Computed values

orthorhombic Nb<sub>2</sub>WMoO<sub>8</sub> (Cmm2) | vdW-DF-cx (remark: doubtful: it includes the strain energy of another functional's geometry) | energy of formation: -2.38 eV per atom
wurtzite SiGe (P63mc) | r²SCAN (remark: doubtful: it includes the strain energy of another functional's geometry) | energy of formation: 0.03 eV per atom
ZrNb3Si2C6 (P3m1) | GGA-PBE | energy of formation: -0.03 eV per atom
monoclinic Co<sub>2</sub>Al<sub>9</sub> (P2<sub>1</sub>/c) | PW91 (remark: doubtful: it includes the strain energy of another functional's geometry) | energy of formation: -0.33 eV per atom [measured: formation enthalpy = -79.2 kcal/mol (298 K)]